Calculated properties

crystal	symmetry	case	theory	remark	result
adsorbate-free RuAl(110)	-	etch step CHF3(g) → CHF2 (on 2 Ru) + F (on 1 Al and 1 Ru) (CHF3 breaking its C-F bond), periodic surface cell, 1.00 nm² in area	r²SCAN+rVV10	r2SCAN+rVV10's magnetism here may be an artefact	ZPE correction to the activation energy from the adsorbed state -0.10 eV; ZPE correction to the transition-state energy (vs. separated reactants) -0.11 eV; zero-point energy change upon adsorption prior to reaction -0.01 eV; reaction ZPE change, ΔZPE_rxn (product minus separated reactants) -0.07 eV
OH-terminated α-cristobalite SiO2(101) (4.9 single silanols/nm²)	-	etch step (*CH2)2(*O)SiF + HF(g) + HF(g) → (*CH2)(*O)SiF2 + *CH3 + HF(g) (HF breaking the Si-C back bond, with a second HF as the proton's relay; CH2 in place of two of the site's O neighbours), periodic surface cell, 1.63 nm² in area	ωB97M-V//r²SCAN+rVV10 with a CCSD(T) cluster correction	not checked against measurements	pre-reaction coadsorption energy of both molecules, negative when bound -1.05 eV; energy of reaction between the separated reactants and the separated products -1.00 eV; energy of the adsorbed products relative to the separated reactants, before desorption -1.36 eV; energy to desorb the gaseous product 0.36 eV
wurtzite AlN with 8.33% Ca and 4.17% V on the cation sublattice	-	zero external stress, random alloy modelled by one Al42Ca4V2N48 SQS	r²SCAN+rVV10	-	ε⊥^S (static, E ⊥ c) 8.82; static relative permittivity εr along c at constant strain 10.58
NH2NH adsorbed on Ru(0001) precovered with 0.6 cymene per nm²	-	1.59 nm² cell, cymene: p-cymene	RPBE//rev-vdW-DF2	the same calculation in rev-vdW-DF2 missed its lab check on clean surfaces	formation energy relative to NH3(g) and H2(g) 1.26 eV
non-crystalline HfO2 with 6.7 surface OH groups per square nanometer	-	reaction [C2H5S]* + HfCl4 → Cl* + [C2H5S]HfCl3 at a full inhibitor layer of ethanethiol (bound by EtSH + OH* → C2H5S* + H2O; 3.3 per nm²), 1.19 nm² periodic slab, gas held at 10 Pa	transition-state theory on rev-vdW-DF2//r²SCAN+rVV10	not checked against measurements; from a constrained structure, not a true saddle; in the adsorbed product the ligand only bridges to the surface; one patch of a glass that a learned potential made; the constraint may raise the top; the products lie above the transition state; with estimated vibrations	log10 of the net rate per site in s⁻¹ at 150 °C, ignoring competing reactions 2.4; log10 of the net rate per site in s⁻¹ at 250 °C, ignoring competing reactions 1.8; log10 of the net rate per site in s⁻¹ at 350 °C, ignoring competing reactions 1.3
zinc-blende GaAs	F-43m	As on Ga's site, charge +1, spin 1/2, about Td symmetry, nucleus: Ga with 4 As at 2.45 to 2.46 Å, 6.18 Å from the atom with the most spin, mean of 12 alike	HSE06	the isotropic part lacks core polarization	gallium-69 contact hyperfine constant -1.32 MHz; dipolar hyperfine coupling T(⁶⁹Ga) (A∥ = A_iso + 2T) -0.08 MHz
GaN in the flat-layer P6_3/mmc-type hexagonal structure (planarity imposed), with Ca on 4.17% and Ti on 4.17% of cation sites	-	zero external stress, random alloy modelled by one Ga44Ca2Ti2N48 SQS	r²SCAN	not checked against measurements	ΔE relative to wurtzite 428.8 meV per formula unit
SiH2Cl2(ads) → SiH2Cl(ads) + Cl(ads) on TiSi2(111) (C54 phase, Si termination, Si precoverage 8.8 nm⁻²)	-	slab area 1.36 × 10⁻¹⁴ cm² per cell	RPBE//rev-vdW-DF2	-	reverse barrier height, Eb,rev, from products at infinite separation on the surface 1.37 eV; transition-state energy relative to the gas-phase reactant 1.20 eV
gas-phase electron-impact dissociative ionization e + W(CO)2(PH3) → W(CO)2⁺ + PH3 + 2e	-	-	r²SCAN-D4//ωB97X-D3(BJ)	not checked against measurements; a ground state's spin is unsure	thermochemical reaction threshold ΔE(0 K) 9.53 eV
one platinum atom replacing a host atom in the outermost atomic plane of the stepped (211) face of rhodium	-	-	r²SCAN+rVV10 on rescaled rev-vdW-DF2 geometries	the same calculation in rev-vdW-DF2 missed its lab check on pure metals; the slab may have a lower magnetic state	E_f(Pt_Rh) with respect to solid Pt and Rh -0.50 eV; segregation energy relative to the equivalent site 4.5 Å below the surface (negative if this site is favored) -0.42 eV
gas-phase dissociation BMe2(NCO)⁻ → BMe2 + NCO⁻	-	-	ωB97M-V//ωB97X-D3(BJ)	not checked against measurements; the ion is at best metastable	ΔE_diss(0 K) 2.09 eV
aqueous cleavage of the Si-O bond of SiF2-O in the ring SiF2O(SiH2O)3 (a cluster model of SiO2) by F⁻	-	3 added explicit waters, c(etchant) = 1 mol/L, along the associative path	r²SCAN-D4/SMD//B3LYP-D4	this method missed its lab check	Gibbs energy of activation at 25 °C taken as the largest increase from the reactants or any preceding minimum 37.5 kJ mol⁻¹; log10 of the Eyring rate constant per bond (s⁻¹) at 25 °C and 1 M etchant 6.2